DFT results

formula & space group & theory & result \\
\hline
Ti$_{4}$ZrV$_{3}$C$_{4}$ & R3m & r²SCAN & density 5.208 g/cm³; mean distance to the nearest neighbour 2.060 Å; lattice constant a 6.036 Å; lattice constant c 14.66 Å; mean distance from the Zr site to its 3 nearest neighbours 2.292 Å \\
Ti$_{2}$VAg & P4$_{2}$/mmc & HSE06 & lowest optical phonon at the zone centre (negative if imaginary) 83.48 cm⁻¹ \\
NaIn$_{3}$P$_{2}$Te$_{2}$ & P$\bar{4}$m2 & PBEsol & theoretical band gap 0.3 eV \\
ZrSe2 & C2/m & LDA & volume 24 Å³ per atom \\